Simulation summary

Compound  Symmetry  Case  Functional  Remark  Result
ordered Ba0.5Sr0.5O  R-3m, no. 166  -2.4% biaxial strain in the (11-20) plane  AM05  -  theoretical smallest direct gap 2.434 eV
NbPtTe4  P2/m, no. 10  at 1.5 GPa  r2SCAN+D3(BJ)  -  density of states within about 0.2 eV of the Fermi level 0.612 states/eV per atom
ordered MoS0.5Se1.5  -  two-dimensional structure  DFT (r2SCAN)  doubtful  ionization energy 5.55 eV
MgZn4CdTe6  C2  -  PBE0@PBE  -  theoretical smallest direct gap 2.837 eV